γ-Li3PO4(100)/λ-LaBO3(011) junction
functional: r2SCAN+rVV10 with HSE06 band edges
VBO (Li3PO4 relative to LaBO3): -0.420 eV
CBO (Li3PO4 relative to LaBO3): 0.811 eV

rhombohedral GaF3(0001)/rhombohedral AlF3(0001) junction, lattice match 3
functional: r2SCAN+rVV10 with HSE06 band edges
VBO (GaF3 relative to AlF3): -0.163 eV
CBO (GaF3 relative to AlF3): -3.15 eV

tetragonal MgF2(101)/tetragonal GeO2(101) junction, lattice match 2
functional: r2SCAN+rVV10 with HSE06 band edges
VBO (MgF2 relative to GeO2): -3.08 eV
CBO (MgF2 relative to GeO2): 2.80 eV

cubic KCl(100)/hexagonal CdSe(10-10) junction
functional: r2SCAN+rVV10 with HSE06 band edges
VBO (KCl relative to CdSe): -2.07 eV
CBO (KCl relative to CdSe): 3.07 eV

cubic KMgF3(100)/tetragonal Ba2ZnN2(001) junction
functional: r2SCAN+rVV10 with HSE06 band edges
VBO (KMgF3 relative to Ba2ZnN2): -6.26 eV
CBO (KMgF3 relative to Ba2ZnN2): 2.35 eV

R-3c ZnCO3(10-14) on R-3c InBO3(10-14)
functional: r2SCAN+rVV10 with HSE06 band edges
VBO (ZnCO3 relative to InBO3): 0.186 eV
CBO (ZnCO3 relative to InBO3): 1.27 eV

zinc-blende BeTe(110)/sillenite Bi12GeO20(110) junction
functional: r2SCAN+rVV10 with HSE06 band edges
VBO (BeTe relative to Bi12GeO20): 1.83 eV
CBO (BeTe relative to Bi12GeO20): 0.842 eV

monoclinic HfO2(111)/monoclinic TaON(111) junction, lattice match 3
functional: r2SCAN+rVV10 with HSE06 band edges
VBO (HfO2 relative to TaON): -1.10 eV
CBO (HfO2 relative to TaON): 1.49 eV